Calculated properties

- Ti2SnO6 [Ima2]: r2SCAN ρ 3.128 g/cm3, mean NN distance 1.820 Å, lattice parameter a 10.22 Å, c lattice constant 12.15 Å, average Ti-site bond length (4 nearest neighbors) 1.809 Å
- rhombohedral ordered CuAl1.5Ga0.5O4 [R-3m, no. 166]: r2SCAN (remark: doubtful: the cell's symmetry or starting geometry may have kept it from a lower structure) ρ 5.008 g/cm3
- cubic ordered Cd0.5Zn0.5Sc2O4 [F-43m, no. 216]: r2SCAN ρ 4.625 g/cm3, mean NN distance 2.080 Å, lattice parameter a 8.868 Å, average Sc-site bond length (6 nearest neighbors) 2.115 Å
- tetragonal SnPt2Au [P4/mmm, no. 123]: r2SCAN ρ 17.22 g/cm3, mean NN distance 2.877 Å, lattice parameter a 4.114 Å, c lattice constant 4.022 Å, average Au-site bond length (12 nearest neighbors) 2.887 Å
- HfSiO4 [P21/m]: r2SCAN ρ 7.087 g/cm3, mean NN distance 1.764 Å, lattice parameter a 5.731 Å, b 3.524 Å, c lattice constant 6.827 Å, interaxial angle β in the conventional cell 113.1 deg [measured: HfSiO4 (zircon type (hafnon), I41/amd): density = 6.97 g/cm³ (synthetic)]
- monoclinic In2GaAs2Bi [Cm, no. 8]: r2SCAN ρ 6.194 g/cm3, mean NN distance 2.584 Å, lattice parameter a 14.48 Å, b 4.343 Å, c lattice constant 6.191 Å, interaxial angle β in the conventional cell 115.0 deg
- orthorhombic ordered Rb0.5K0.5BrF [Cmcm, no. 63]: r2SCAN ρ 3.515 g/cm3, mean NN distance 2.513 Å, lattice parameter a 5.585 Å, b 19.52 Å, c lattice constant 5.588 Å, average bond length from K to its 5 closest atoms 2.761 Å
- orthorhombic Ti5Te [Cmmm, no. 65], 4 GPa: PBEsol ρ 6.128 g/cm3, mean NN distance 2.780 Å, volumetric strain -3.043 %
- rhombohedral ordered Ge0.8Sn0.2S0.2Se0.8 [R3m, no. 160]: PBEsol ρ 5.649 g/cm3, mean NN distance 2.686 Å, lattice parameter a 3.940 Å, c lattice constant 49.66 Å, average Ge-site bond length (6 nearest neighbors) 2.797 Å
- orthorhombic SnZn2Ti2 [Cmmm, no. 65]: r2SCAN ρ 6.940 g/cm3, mean NN distance 2.606 Å, lattice parameter a 4.201 Å, b 13.03 Å, c lattice constant 3.019 Å, average Ti-site bond length (13 nearest neighbors) 2.919 Å
- tetragonal VNbY2O8 [I-4m2, no. 119]: r2SCAN ρ 4.458 g/cm3, mean NN distance 1.863 Å, lattice parameter a 7.188 Å, c lattice constant 6.483 Å, average bond length from V to its 4 closest atoms 1.715 Å, average bond length from Nb to its 4 closest atoms 1.840 Å
- triclinic ordered Mg0.5Hg0.5InF5 [P-1, no. 2]: PBEsol ρ 5.265 g/cm3, mean NN distance 2.028 Å, lattice parameter a 5.149 Å, b 5.767 Å, c lattice constant 7.761 Å, average Mg-site bond length (6 nearest neighbors) 2.006 Å
- cubic BeS (beryllium sulfide) [Fm-3m, no. 225]: r2SCAN ρ 2.741 g/cm3, mean NN distance 2.317 Å, lattice parameter a 4.634 Å, shortest distance between beryllium and a neighbouring atom 2.317 Å [measured: BeS (ZnS type, F-43m): density = 2.36 g/cm³]
- BaLiN [I4mm]: PBEsol ρ 4.695 g/cm3, mean NN distance 2.095 Å, lattice parameter a 3.997 Å, c lattice constant 7.009 Å, d_avg (Li site to first-shell neighbours) 1.859 Å
- MgSe [P21/m], at 1.5 GPa: PBEsol ρ 3.791 g/cm3, mean NN distance 2.537 Å, d_avg (Mg site to first-shell neighbours) 2.668 Å [measured: MgSe (cubic) at ambient pressure: density = 4.2 g/cm³]
- orthorhombic ordered Ga0.25Al0.75Sb0.5As0.5 [Pmm2, no. 25]: r2SCAN ρ 4.347 g/cm3, mean NN distance 2.533 Å, lattice parameter a 4.189 Å, b 8.380 Å, c lattice constant 5.921 Å, average bond length from As to its 4 closest atoms 2.503 Å
- cubic ZnPtVLi [F-43m, no. 216]: r2SCAN ρ 9.899 g/cm3, mean NN distance 2.588 Å, lattice parameter a 5.978 Å, average V-site bond length (8 nearest neighbors) 2.588 Å
- tetragonal PdIr2Ge3 [P4/mmm, no. 123]: r2SCAN ρ 13.21 g/cm3, mean NN distance 2.680 Å, lattice parameter a 2.937 Å, c lattice constant 10.33 Å, d_avg (Ge site to first-shell neighbours) 2.808 Å
- WCo [Pmma]: PBEsol ρ 15.88 g/cm3, mean NN distance 2.570 Å, lattice parameter a 4.244 Å, b 2.637 Å, c lattice constant 4.537 Å, average Co-site bond length (12 nearest neighbors) 2.613 Å
- orthorhombic AgZn3 [Cmmm, no. 65]: r2SCAN ρ 8.485 g/cm3, mean NN distance 2.741 Å, lattice parameter a 5.541 Å, b 7.567 Å, c lattice constant 2.838 Å, average Zn-site bond length (12 nearest neighbors) 2.762 Å
- Ca2ScN3 [Immm]: r2SCAN ρ 3.374 g/cm3, mean NN distance 2.317 Å, lattice parameter a 3.345 Å, b 4.793 Å, c lattice constant 10.26 Å, average N-site bond length (6 nearest neighbors) 2.399 Å
- Tl2PbI4 [C2/m]: HSE06 ρ 5.915 g/cm3, mean NN distance 3.305 Å, lattice parameter a 15.86 Å, b 4.641 Å, c lattice constant 10.05 Å, interaxial angle β in the conventional cell 121.5 deg
- NaLa2RuO6 [C2/m]: HSE06 (remark: not the ground state) ρ 6.250 g/cm3, mean NN distance 2.050 Å, lattice parameter a 9.840 Å, b 5.626 Å, c lattice constant 5.733 Å, interaxial angle β in the conventional cell 123.5 deg
- rhombohedral ordered Ge0.5Sn0.5S0.75Se0.25 [R3m, no. 160]: PBEsol ρ 5.241 g/cm3, mean NN distance 2.703 Å, lattice parameter a 3.936 Å, c lattice constant 39.53 Å, average Ge-site bond length (6 nearest neighbors) 2.739 Å